First-principles data

* InGaZnO4 quenched into the amorphous state at 3 K ps⁻¹, Ga atom (bonded to 4 O; 3.57 Å from the defect) at an O vacancy holding one H (charge -1; as H on metal; the missing O was bonded to 2 In and 1 Zn; nearest metals Zn at 1.4 Å, Ga at 1.5 Å, In at 2.4 Å, Zn at 2.9 Å and Zn at 3.5 Å): r²SCAN (remark: not checked against measurements; a learned potential made the glass; metals trap two of the electrons, and in HSE06 such forms are almost never as stable as charge +1; without the cell's charged background, about 0.2 eV higher per unit of positive charge; with the core hole its sign may differ) Ga 1s binding energy shift in the initial-state approximation, relative to the Ga mean in the pristine film 0.38 eV, initial-state Ga 1s core-level binding energy shift relative to the same atom in the defect-free structure 0.15 eV